First-principles data

When the reaction Mo(CO)6 → Mo(CO)5* + CO* at a full inhibitor layer of hexafluoroacetylacetone (enol) (bound by Hhfac → C5HO2F6* + ½ H2; 2.8 per nm²), less one molecule per cell, on clean TiN(100) (A = 1.78 nm² per cell) is calculated with rev-vdW-DF2//r2SCAN+rVV10 (remark: not checked against measurements; its electronic state is in doubt), the apparent activation energy relative to the separated reactants is 1.42 eV, the Ea from the adsorbed state is 1.53 eV, the ΔETS = ETS(with inhibitor) − ETS(without inhibitor), best site on each surface is 1.99 eV and the ΔE, separated reactants → adsorbed products is 0.59 eV. We ran r2SCAN+rVV10 on the reaction C3H7O* + H2 → iPrOH + H* at a full inhibitor layer of isopropanol (bound by iPrOH → C3H7O* + ½ H2; 4.0 per nm²) on bare W(110) (1.48 nm² cell) (remark: this method missed its lab check on layers' densities and losses; a barrierless path may exist; a higher saddle may lie on the way) and found that its apparent activation energy relative to the separated reactants is 0.30 eV and its highest energy barrier from a minimum lying on the path itself is 1.78 eV. When the reaction C5H9O2* + H2O → tBuCOOH + OH* at a full inhibitor layer of pivalic acid (bound by tBuCOOH + OH* → C5H9O2* + H2O; 3.3 per nm²) on amorphous HfO2 with 6.7 OH per nm² (1.19 nm² cell) is calculated with optB88-vdW//r2SCAN+rVV10 (remark: r2SCAN+rVV10 missed its lab check on layers' densities and losses; a higher saddle may lie on the way; one patch of a glass that a learned potential made), the apparent activation energy relative to the separated reactants is 0.22 eV. When the reaction Ru(tmm)(CO)3 → Ru(tmm)(CO)2* + CO* (Ru(tmm)(CO)3 = tricarbonyl(trimethylenemethane)ruthenium) at a full inhibitor layer of octylphosphonic acid (bound by OctPO3H2 → PC8H18O3* + ½ H2; 5.7 per nm²), less one molecule per cell, on clean ruthenium (0001) surface (A = 1.57 nm² per cell) is calculated with rev-vdW-DF2//r2SCAN+rVV10 (remark: not checked against measurements; from a constrained structure, not a true saddle; the inhibitors move aside, over an unknown barrier; the reference layer relaxed to a lower form), the apparent activation energy relative to the separated reactants is 4.73 eV, the Ea from the adsorbed state is 5.28 eV and the ΔETS = ETS(with inhibitor) − ETS(without inhibitor), best site on each surface is 8.07 eV. When the reaction Ru(chd)(CO)3 → Ru(CO)3* + chd* (Ru(chd)(CO)3 = tricarbonyl(1,3-cyclohexadiene)ruthenium) at a full inhibitor layer of pyridine (bound by pyridine → C5H4N* + ½ H2; 4.7 per nm²), less one molecule per cell, on clean copper (111) surface (A = 1.48 nm² per cell) is calculated with optB88-vdW//r2SCAN+rVV10 (remark: not checked against measurements; from a constrained structure, not a true saddle; the inhibitors move aside, over an unknown barrier), the apparent activation energy relative to the separated reactants is 2.07 eV, the Ea from the adsorbed state is 2.93 eV and the ΔETS = ETS(with inhibitor) − ETS(without inhibitor), best site on each surface is 2.70 eV. When the reaction Mo(MeCp)(CO)2(NO) → Mo(MeCp)(CO)(NO)* + CO (Mo(MeCp)(CO)2(NO) = dicarbonyl(methylcyclopentadienyl)(nitrosyl)molybdenum) at a full inhibitor layer of bis(dimethylamino)dimethylsilane (bound by SiMe2(NMe2)2 + H* → SiC4H12N* + C2H7N; 2.1 per nm²), less one molecule per cell, on a-SiO2 with an OH site density of 4.1 sites/nm² (A = 1.45 nm² per cell) is calculated with rev-vdW-DF2//r2SCAN+rVV10 (remark: not checked against measurements; one patch of a glass that a learned potential made; the reference layer relaxed to a lower form; the slab has a lower form), the apparent activation energy relative to the separated reactants is 1.48 eV, the Ea from the adsorbed state is 2.14 eV, the ΔETS = ETS(with inhibitor) − ETS(without inhibitor), best site on each surface is 0.58 eV, the ΔE, separated reactants → adsorbed products is 1.45 eV and the overall reaction energy, separated reactants to separated products is 1.39 eV.